First-principles data

Task: estimate the DFT-PBEsol result for Ag2ZnSiSe3S (Pmn21).
Answer: mean electron mass 0.12 electron masses

Task: estimate the optB88-vdW result for lithium tetrafluoroaurate (LiAuF4) (I4/mcm) (remark: doubtful).
Answer: mean electron mass 1.85 electron masses

Task: estimate the DFT (r2SCAN) result for CsKS2 (Imm2).
Answer: mean electron mass 0.72 electron masses

Task: estimate the DFT-PBEsol result for ordered In0.125Al0.875As0.625P0.375 (R3m).
Answer: mean electron mass 0.33 electron masses

Q: What does DFT (LDA) give for cadmium cyanamide (CdCN2) (I-4m2)?
A: The mean electron mass is 0.73 electron masses.

Q: What does DFT (r2SCAN) give for Na2CuSbS4 (I-42m)?
A: The mean electron mass is 0.29 electron masses.

Q: What does MS0 give for Rb2NaIrO6 (Fm-3m)?
A: The mean electron mass is 1.14 electron masses.

Task: estimate the DFT (LDA) result for PbMg4S3Se2 (C2/m) (remark: doubtful).
Answer: mean electron mass 0.28 electron masses

Task: estimate the MVS result for HgZn5Se2Te4 (P3m1).
Answer: mean electron mass 0.19 electron masses

Q: What does DFT (r2SCAN) give for Pb3ZnS4 (P4/mmm) (remark: doubtful)?
A: The mean electron mass is 0.29 electron masses.

Task: estimate the DFT (LDA) result for Cs2HfF6 (Fm-3m).
Answer: mean electron mass 0.50 electron masses

Q: What does DFT-PBEsol give for RbZnGaBr6 (P312)?
A: The mean electron mass is 0.56 electron masses.